Computed values

compound; functional; distance to the nearest Zr atom (at the easiest hop's saddle) [Å]; height above the clean surface's outermost atom (at the easiest hop's saddle) [Å]; magnitude of its Hirshfeld spin moment (at the easiest hop's saddle) [μB]
a single Ni adatom on Zr(0001); DFT (PBEsol); 2.49; 1.72; 0.00